Compound  Case  Functional  Remark  Isotropic hyperfine interaction with the ²⁹Si nucleus [MHz]  Anisotropic ²⁹Si hyperfine constant b (A∥ = a + 2b) [MHz]
Si (silicon)  C(i)–Zn(Si) complex, charge -1, spin 1/2, about C2v symmetry, nucleus: Si with 4 Si at 2.36 to 2.37 Å, 4.99 Å from the atom with the most spin, mean of 4 alike  r2SCAN on HSE06 geometries  a lower, rearranged state exists; the isotropic part lacks core polarization  -10.0  -0.24